HSE predicts that LaAu2AlGe (P4/nmm) has a calculated Eg of 0.00 eV. r2SCAN+rVV10 predicts that HPOF2 (Pbca) has a calculated Eg of 7.78 eV. HSE gives Mn3Si5 (P-4n2) a calculated Eg of 0.00 eV. HSE gives FePdCl5 (C2/c) a calculated Eg of 2.10 eV. HSE gives CuAsF5 (C2/c) a calculated Eg of 4.70 eV. HSE predicts that Ag2ZnF5 (Cmcm) has a calculated Eg of 0.00 eV. HSE predicts that C10H14Br2Ru (P-1) has a calculated Eg of 3.45 eV. HSE predicts that Tl2CaPbO6 (R3) has a calculated Eg of 1.32 eV. r²SCAN gives Sc6SiTe2 (Pnma) a calculated Eg of 0.00 eV. r²SCAN predicts that LuAgSe2 (P-3m1) has a calculated Eg of 1.57 eV. r²SCAN predicts that ScTiAl2 (P4/mmm) has a calculated Eg of 0.00 eV. r²SCAN gives LaTaSi3 (P63/mmc) a calculated Eg of 0.00 eV. HSE gives K3BrF2 (Immm) a calculated Eg of 6.03 eV. r2SCAN+U predicts that Ni3O4 (C2/m) has a calculated Eg of 0.00 eV. HSE gives Cs3Sr2PaSe6 (C2/m) a calculated Eg of 2.99 eV. r²SCAN predicts that LaRh4Cu (P-6m2) has a calculated Eg of 0.00 eV. HSE gives Ag8SnTe6 (Pmn21) a calculated Eg of 0.77 eV. HSE predicts that Fr2RbPdF6 (I4/mmm) has a calculated Eg of 2.93 eV. HSE predicts that Ca2MnAlSe5 (Cmc21) has a calculated Eg of 0.00 eV. HSE predicts that Ag2HgMnCl6 (R3) has a calculated Eg of 2.51 eV. HSE gives K5LiBi2 (P63/mmc) a calculated Eg of 0.53 eV. r²SCAN gives CaZr4Zn5 (P4/mmm) a calculated Eg of 0.00 eV. HSE predicts that FrUSe3 (Pm-3m) has a calculated Eg of 1.01 eV. Experiment gives ZrS2 (P-3m1) a band gap of 1.68 eV (n-type). GW (G₀W₀@r2SCAN) gives 1T-zirconium disulfide a calculated Eg of 1.94 eV.